LDA on r2SCAN+rVV10 geometries predicts that a polar o-phase (Pca21) Hf0.5Zr0.5O2 (110) film with 3 layers of metal ions and vacuum on both sides (polarization along the c axis, alternating Hf/Zr layers, bare surfaces) (remark: not checked against measurements) has an energy of the parent bulk crystal relative to the bulk monoclinic (P21/c) phase of 43.9 meV per cation.
LDA on r2SCAN+rVV10 geometries gives a free-standing (111) film of 5 cation layers cut from cubic P-43m HfO2 (bare, held to its symmetry) (remark: not checked against measurements) an energy of the parent bulk crystal relative to the bulk monoclinic (P21/c) phase of 127.7 meV per cation.
r2SCAN+rVV10 predicts that a polar o-phase (Pca21) ZrO2 (001) film with 6 layers of metal ions and vacuum on both sides (2 × (2 F in place of one O) on each side of the 27 Å² cell, polar c-axis, sides named by the as-cut polarization direction) (remark: not checked against measurements) has an energy of the parent bulk crystal relative to the bulk monoclinic (P21/c) phase of 34.8 meV per cation.